First-principles data

## amorphous InGaZnO4, O atom (bonded to 3 In; 2.76 Å from the defect) at interstitial H (charge -1; as H on metal; nearest metals Ga at 1.6 Å, Ga at 2.6 Å, In at 2.7 Å, Zn at 2.9 Å and Ga at 3.0 Å)
DFT (r2SCAN) results
remark: such values missed their lab check; a learned potential made the glass; usually not the lowest form at this charge
¹⁷O quadrupolar coupling constant C_Q: 4.71 MHz
asymmetry parameter of the nuclear quadrupole interaction: 0.52

## amorphous In-Ga-Zn oxide (In:Ga:Zn = 10:1:1), O atom (bonded to 3 In and 1 Ga; to 2 In, 1 Ga and 1 Zn without the defect; 3.68 Å from the defect) at an O vacancy (charge +2; the missing O was bonded to 2 In and 1 Ga; nearest metals In at 2.0 Å, In at 2.2 Å, Ga at 2.3 Å, In at 3.6 Å and Zn at 3.8 Å)
HSE06 on r2SCAN geometries results
remark: such values missed their lab check; a learned potential made the glass; includes a lasting rearrangement of the glass
¹⁷O quadrupolar coupling constant C_Q: 1.77 MHz

## In-Ga-Zn oxide (amorphous, 4:2:3 metal atomic ratio), O atom (bonded to 3 In and 1 Zn; 2.97 Å from the defect) at an O vacancy holding one H (charge +1; as H on metal; the missing O was bonded to 2 In and 1 Ga; nearest metals Ga at 1.7 Å, In at 2.2 Å, In at 2.3 Å, Zn at 2.7 Å and Zn at 3.5 Å)
HSE06 on r2SCAN geometries results
remark: such values missed their lab check; a learned potential made the glass
¹⁷O quadrupolar coupling constant C_Q: -2.54 MHz

## non-crystalline Ga2O3, O atom (bonded to 3 Ga; 2.82 Å from the defect) at an O vacancy (charge +2; the missing O was bonded to 3 Ga; nearest metals Ga at 2.3 Å, Ga at 2.4 Å, Ga at 2.7 Å, Ga at 3.0 Å and Ga at 3.3 Å)
LAK on r2SCAN geometries results
remark: such values missed their lab check; a learned potential made the glass
¹⁷O quadrupolar coupling constant C_Q: 5.01 MHz

## amorphous indium-zinc oxide (1:3 In:Zn), O atom (bonded to 1 In and 3 Zn; 2.72 Å from the defect) at an O vacancy holding one H (charge +1; as H on metal; the missing O was bonded to 2 In and 2 Zn; nearest metals In at 2.1 Å, Zn at 2.2 Å, In at 2.5 Å, Zn at 2.7 Å and Zn at 2.7 Å)
HSE06 on r2SCAN geometries results
remark: such values missed their lab check; a learned potential made the glass
¹⁷O quadrupolar coupling constant C_Q: 3.10 MHz

## In-Ga-Zn oxide (amorphous, 1:1:4 metal atomic ratio), O atom (bonded to 1 In, 1 Ga and 2 Zn; 3.09 Å from the defect) at interstitial H (charge -1; as H on metal; nearest metals In at 1.8 Å, In at 2.0 Å, Zn at 3.0 Å, Zn at 3.0 Å and Zn at 3.2 Å)
LAK on r2SCAN geometries results
remark: such values missed their lab check; a learned potential made the glass; usually not the lowest form at this charge; includes a lasting rearrangement of the glass
¹⁷O quadrupolar coupling constant C_Q: 2.86 MHz

## In-Ga-Zn oxide (amorphous, 1:4:1 metal atomic ratio), O atom (bonded to 2 Ga and 1 Zn; 3.14 Å from the defect) at an O vacancy holding two H (charge +2; as one H on metal and a hydroxyl; the missing O was bonded to 1 In and 2 Ga; nearest metals Ga at 1.6 Å, Ga at 2.0 Å, In at 2.6 Å, Ga at 3.2 Å and Ga at 3.3 Å)
HSE06 on r2SCAN geometries results
remark: such values missed their lab check; a learned potential made the glass
¹⁷O quadrupolar coupling constant C_Q: 4.73 MHz

## amorphous gallium-zinc oxide (1:1 Ga:Zn), O atom (bonded to 1 Ga and 3 Zn; 2.77 Å from the defect) at interstitial H (charge -1; as H on metal; nearest metals Ga at 1.6 Å, Ga at 2.2 Å, Ga at 3.0 Å, Zn at 3.1 Å and Zn at 3.3 Å)
DFT (r2SCAN) results
remark: such values missed their lab check; a learned potential made the glass; usually not the lowest form at this charge
¹⁷O quadrupolar coupling constant C_Q: -1.03 MHz
asymmetry parameter of the nuclear quadrupole interaction: 0.27

## amorphous gallium-zinc oxide (2:1 Ga:Zn), O atom (bonded to 1 Ga and 2 Zn; 3.25 Å from the defect) at an O vacancy (charge +2; the missing O was bonded to 1 Ga and 2 Zn; nearest metals Ga at 1.9 Å, Zn at 2.9 Å, Ga at 2.9 Å, Zn at 3.0 Å and Zn at 3.1 Å)
DFT (r2SCAN) results
remark: such values missed their lab check; a learned potential made the glass
¹⁷O quadrupolar coupling constant C_Q: 3.81 MHz
asymmetry parameter of the nuclear quadrupole interaction: 0.71

## amorphous In-Ga-Zn oxide (In:Ga:Zn = 1:3:2), O atom (bonded to 1 In, 1 Ga and 2 Zn; 3.03 Å from the defect) at an O vacancy holding one H (charge -1; as H on metal; the missing O was bonded to 2 In and 1 Ga; nearest metals In at 1.4 Å, In at 1.8 Å, Ga at 2.3 Å, Zn at 3.4 Å and Zn at 3.4 Å)
DFT (r2SCAN) results
remark: such values missed their lab check; a learned potential made the glass; metals trap two of the electrons, and in HSE06 such forms are almost never as stable as charge +1
¹⁷O quadrupolar coupling constant C_Q: -3.50 MHz
asymmetry parameter of the nuclear quadrupole interaction: 0.77

## amorphous indium-zinc oxide (1:2 In:Zn), O atom (bonded to 4 Zn; 3.03 Å from the defect) at an O vacancy (charge +2; the missing O was bonded to 1 In and 3 Zn; nearest metals In at 2.3 Å, Zn at 2.4 Å, Zn at 2.5 Å, Zn at 2.7 Å and Zn at 3.3 Å)
HSE06 on r2SCAN geometries results
remark: such values missed their lab check; a learned potential made the glass
¹⁷O quadrupolar coupling constant C_Q: 2.52 MHz

## In-Ga-Zn oxide (amorphous, 5:1:6 metal atomic ratio), O atom (bonded to 2 In and 1 Ga; to 3 In and 1 Ga without the defect; 3.43 Å from the defect) at interstitial H (charge -1; as H on metal; nearest metals In at 1.9 Å, Zn at 1.9 Å, Zn at 2.4 Å, In at 2.5 Å and Ga at 3.2 Å)
HSE06 on r2SCAN geometries results
remark: such values missed their lab check; a learned potential made the glass; usually not the lowest form at this charge
¹⁷O quadrupolar coupling constant C_Q: -3.64 MHz

## In-Ga-Zn oxide (amorphous, 3:1:2 metal atomic ratio), O atom (bonded to 1 In and 2 Ga; 2.82 Å from the defect) at an O vacancy holding two H (charge 0; as two H on metals; the missing O was bonded to 2 In, 1 Ga and 1 Zn; nearest metals In at 2.1 Å, In at 2.1 Å, Ga at 2.3 Å, Zn at 2.8 Å and Ga at 3.3 Å)
LAK on r2SCAN geometries results
remark: such values missed their lab check; a learned potential made the glass; includes a lasting rearrangement of the glass
¹⁷O quadrupolar coupling constant C_Q: 4.87 MHz

## amorphous indium-gallium oxide (2:1 In:Ga), O atom (bonded to 4 In; 3.03 Å from the defect) at an O vacancy holding one H (charge +1; as H on metal; the missing O was bonded to 2 In and 1 Ga; nearest metals Ga at 1.9 Å, In at 2.0 Å, In at 2.1 Å, Ga at 3.4 Å and In at 3.6 Å)
DFT (r2SCAN) results
remark: such values missed their lab check; a learned potential made the glass
¹⁷O quadrupolar coupling constant C_Q: 2.30 MHz
asymmetry parameter of the nuclear quadrupole interaction: 0.84

## In-Ga-Zn oxide (amorphous, 3:2:1 metal atomic ratio), O atom (bonded to 2 In and 1 Ga; 3.47 Å from the defect) at interstitial H (charge -1; as a hydroxyl; nearest metals In at 2.6 Å, In at 2.7 Å, In at 2.9 Å, In at 2.9 Å and Ga at 3.2 Å)
DFT (r2SCAN) results
remark: such values missed their lab check; a learned potential made the glass; it may ionize in a larger cell; metals trap two of the electrons, and in HSE06 such forms are almost never as stable as charge +1; the sign means little, as η is near 1
¹⁷O quadrupolar coupling constant C_Q: 4.71 MHz
asymmetry parameter of the nuclear quadrupole interaction: 0.96

## In-Ga-Zn oxide (amorphous, 1:2:1 metal atomic ratio), O atom (bonded to 1 In, 2 Ga and 1 Zn; 2.55 Å from the defect) at an O vacancy holding two H (charge 0; as two H on metals; the missing O was bonded to 3 In; nearest metals In at 2.1 Å, In at 2.1 Å, In at 2.1 Å, Ga at 3.2 Å and Zn at 3.7 Å)
HSE06 on r2SCAN geometries results
remark: such values missed their lab check; a learned potential made the glass; the sign means little, as η is near 1
¹⁷O quadrupolar coupling constant C_Q: -3.04 MHz